First-principles data

| Compound | Space group | Method | Result |
|---|---|---|---|
| ordered Na0.5Li0.5BNH5 | P-1, triclinic | r2SCAN+rVV10 | average Bader volume of Na 9.2 Å³; average Bader volume of Li 3.2 Å³; average Bader volume of B 2.9 Å³; average Bader volume of N 16.2 Å³; average Bader volume of H 8.2 Å³ |
| KCaCuCl4 | P2_1/m, monoclinic | r2SCAN+rVV10 | conduction-band effective mass 0.47 m₀ |
| Sr3Zn2In | Cmmm, orthorhombic | DFT-r2SCAN | ε1 at 633 nm -7.7; ε2 at 633 nm 12 |
| LaRh2Bi3 | Pmc2_1, orthorhombic | DFT-r2SCAN | heat of formation -0.46 eV atom⁻¹ |
| BaGdAgSe3 | Cmcm, orthorhombic | r2SCAN+rVV10 | n(Ag 4d) per atom summed over filled states 9.8; silver 4d band centre (filled states only, valence band top at zero) -3.95 eV; n(Ba 5p) per atom summed over filled states 6.0; barium 5p band centre (filled states only, valence band top at zero) -12.84 eV; n(Gd 5d) per atom summed over filled states 1.9; n(Gd 4f) per atom summed over filled states 7.1 |
| HgNO2 | P21/c | r2SCAN+rVV10 | heat of formation -0.23 eV atom⁻¹ |
| Ca2FeZnN | P4/mmm, tetragonal | DFT-r2SCAN | net spin moment 0.00 μ_B/atom |
| Y2Pd4GaSi3 | P-4m2 | DFT-r2SCAN | Y 4d projected DOS at the Fermi level (states/eV per Y atom) 0.73; Pd 4d projected DOS at the Fermi level (states/eV per Pd atom) 0.27; Ga 4s projected DOS at the Fermi level (states/eV per Ga atom) 0.035; Ga 4p projected DOS at the Fermi level (states/eV per Ga atom) 0.37; Si 3p projected DOS at the Fermi level (states/eV per Si atom) 0.43 |
| BaCuBe2F8 | C2/m, monoclinic | r2SCAN+U | formation energy relative to the convex hull 37 meV atom⁻¹; ρ 3.86 g/cm³ |
| Mg2AsPO7 | Cm, monoclinic | DFT-r2SCAN | conduction-band effective mass 0.52 m₀ |
| Ti9In3O2 | C2, monoclinic | DFT-r2SCAN | d ln μ/d ln V of the magnetic moment μ 5.06; hydrostatic bulk modulus 128 GPa |
| ErMo(CN)8·4H2O | P4/nmm, tetragonal | r2SCAN+rVV10 shifted to the HSE06 gap | refractive index perpendicular to the c axis at 589 nm 1.77; refractive index along the c axis at 589 nm 1.73 |